DFT results

r2SCAN run on monoclinic Ag2 Cu3 Ni1 Sn2 [Pm], neutral antisite copper on the silver sublattice (next to 2 Ag, 6 Cu and 4 Sn), 32-atom supercell finished: density of states within about 0.4 eV of the Fermi level = 0.351 states/eV per atom
SevenNet-l3i5 (machine-learned potential) run on α-Cr, substitutional copper, 1 in every 32 substituted finished: substitution energy = 0.46 eV
r2SCAN run on trigonal Be1 Te3 Zn2 [P3m1] finished: calculated band gap = 2.28 eV
PBEsol run on monoclinic Ba2 Ca1 Se4 Sr1 [P2/m] finished: bulk modulus = 44 GPa